Within Eliashberg theory (on r²SCAN's linear response, with PBEsol's spin-orbit correction), PTe2Ti2 [R-3m, no. 166] is found to have a Sommerfeld coefficient γ in r2SCAN, with any correction for spin-orbit coupling of 5.83 mJ/(mol K²), a superconducting temperature by anisotropic Eliashberg theory in r2SCAN, with any correction for spin-orbit coupling of 0.0 K, an electron-phonon coupling λ of 0.322, a superconducting temperature by isotropic Eliashberg theory in r2SCAN, with any correction for spin-orbit coupling of 0.0 K, a product of λ and the phonons' mean square energy in r2SCAN, with any correction for spin-orbit coupling of 200 meV² and a logarithmic mean energy of the phonons that couple of 20.5 meV. a (1 3 0)-oriented Ba2Cu3Sn5 surface [Ibam, no. 72] was studied in r2SCAN, where its surface energy equals 0.62 J/m². Within r2SCAN, the (10-14) surface of PrAlO3 [R-3c] is found to have a surface energy of 1.57 J/m². Sr2GaTaO6 [I4/m] (carriers: electrons) was studied in HSE06, where its least vertical distance from the electrons' band to the next, near its edge, in HSE06 without spin-orbit coupling, up to 5 eV equals 0.00 eV. Within r²SCAN+rVV10, IrLa4Se3 [Cmmm, no. 65] is found to have a redness a* less yellowness b* of 15.5. Se7Sn5 [C2/m, no. 12] was studied in r2SCAN, where its volume equals 27.6 Å³ per atom. BiGeLa [Cmcm, no. 63] was studied in r²SCAN, intrinsic part, bands filled at 300 K, where its spin Hall conductivity in r2SCAN with the spin along its own flow equals 58 ħ/e S/cm and its spin Hall conductivity in r2SCAN equals -185 ħ/e S/cm. The (131) surface of Ba4P2O [Cmce] was studied in r²SCAN+rVV10, where its surface energy equals 0.64 J/m². O6Se2Ti [P2_1/c, no. 14] (temperature: 300) was studied in HSE06, where its lattice thermal conductivity along c at 300 K by the Boltzmann equation in HSE06 equals 2.49 W/(m K). In3AlP4 [P-43m] was studied in full matrix elements in PBEsol, on HSE06's bands, where its hole mobility from full matrix elements equals 110 cm²/(V s). Within LDA, a (1 0 1)-oriented CuGe4Hf2 surface [Cmcm, no. 63] is found to have a surface energy of 1.76 J/m². O2Sc [C2/m, no. 12] was studied in Boltzmann equation in r²SCAN, where its share of the lattice thermal conductivity that is tunnelling between modes at 300 K by the Boltzmann equation in r2SCAN equals 1.03 %, its ratio of the best direction's lattice thermal conductivity to the worst's at 300 K by the Boltzmann equation in r2SCAN equals 1.18, its lattice thermal conductivity in r2SCAN at 300 K in the worst direction equals 22.4 W/(m K), its mean width of the phonons, as a share of their frequency, at 300 K by the Boltzmann equation in r2SCAN equals 0.84 % and its mean lattice thermal conductivity at 300 K by the Boltzmann equation in r2SCAN equals 24.40 W/(m K).